Compound & Space group & Functional & Remark & Result \\
\hline
Au2PtNb2 & Immm & DFT (r2SCAN) & - & spectral reflectance R(λ) at 450 nm 52 %; spectral reflectance R(λ) at 550 nm 54 %; spectral reflectance R(λ) at 633 nm 56 %; spectral reflectance R(λ) at 650 nm 56 % \\
SnY6Sb2Te3 & C2/m & r2SCAN+rVV10 & - & σ_abs/V for a small spherical nanoparticle in water at λ = 400–700 nm 13 μm²/μm³; σ_abs/V for a small spherical nanoparticle in water at λ = 700–1350 nm 10 μm²/μm³ \\
Sn2Sr6Ge & P-62m & DFT (r2SCAN) & metallic, and in good metals electrons carry most of the heat & K/μ 1.54; v_l 3.64 km s⁻¹; v_t 2.14 km s⁻¹; Debye sound velocity v_D 2.37 km s⁻¹; Θ_D 212 K; glass limit of κ_lat 0.40 W m⁻¹ K⁻¹ \\
BiSc2Te & Pbcm & r2SCAN+rVV10 & - & Fermi-level DOS including spin-orbit effects 0.51 per eV per atom \\